r²SCAN+rVV10 gives a gain peak (mostly the Ge-H stretch of GeH bonded to Ge and two Si) in the infrared difference spectrum (after less before, reacting groups only, field normal to the surface, 20 cm-1 line width) of the step SiH3CH3(g) → SiH2CH3* + H* (at the two atoms of one dimer (bare Ge and bare Ge)) on otherwise H-covered Si(001)-2×1 (2.4 nm² cell) (remark: the product may have lower forms) a harmonic vibrational frequency of 2067 1/cm.